First-principles data

Ru (0001), bare, trichloro(cyclopentadienyl)hafnium adsorbed on a full inhibitor layer of bis(dimethylamino)dimethylsilane (bound by SiMe2(NMe2)2 → SiC6H17N2* + ½ H2; 1.9 per nm²), less one molecule per cell,, 1.57 nm² cell / r²SCAN+rVV10 / shortest chlorine–ruthenium distance, from the molecule to the surface 2.43 Å / shortest hafnium–ruthenium distance, from the molecule to the surface 2.62 Å / height of the precursor's Hf relative to the undisturbed layer's topmost non-H atom -2.4 Å / net Bader charge of the adsorbed molecule -0.48 e